Simulation summary

Formula & Symmetry & System & Theory & Calculated band gap [eV] \\
\hline
AlB₇N₈ & Cm, no. 8 & at 1 GPa & HSE06@PBE & 3.2 \\
Rb2SnBrClI4 & I4mm & - & DFT-PBE & 0.4 \\
Mo₆PtNi intermetallic & P4/mmm, no. 123 & - & PBE+rVV10L & 0.0 \\
BeGeS₃ & R3m, no. 160 & (0001) plane strained biaxially by -1.6% & DFT-PBEsol & 0.5 \\
C₂HfSi & P3m1, no. 156 & - & DFT-PBE & 1.0 \\
In₈S₃Se₃Te₂ & Cm, no. 8 & - & mBJ & 1.3 \\
MgO₆Si₂Zn & R3, no. 146 & - & DFT-PBE & 4.7 \\
Rb2KInF6 & Fm-3m & - & DFT (r2SCAN) & 6.3 \\